Calculated properties

formula  system  theory  remark  gallium-71 quadrupolar coupling C_Q [MHz]
amorphous In-Ga mixed oxide with a molar In-to-Ga ratio of 1:5  Ga atom (bonded to 4 O; 2.62 Å from the defect) at interstitial H (charge +1; as a hydroxyl; nearest metals Ga at 2.4 Å, Ga at 2.5 Å, Ga at 2.6 Å, Ga at 2.8 Å and Ga at 3.1 Å)  LAK on r2SCAN geometries  such values missed their lab check; a learned potential made the glass; includes a lasting rearrangement of the glass  -8.8